Within r2SCAN+rVV10 with HSE06 band edges, the B13C2(0001)/tetragonal BaTiO3(100) interface (remark: this method failed a lab check: a barrier's change between two metals on one substrate) is found to have an Ec − EF at the interface of -0.00553 eV and an EF − Ev at the interface of 3.29 eV.
Within r²SCAN, a stack with Ce oxide between amorphous SiO2 and amorphous HfO2 (remark: a learned potential made the glass) is found to have a ΔVT of -0.481 V and a thickness increase of 2.98 Å.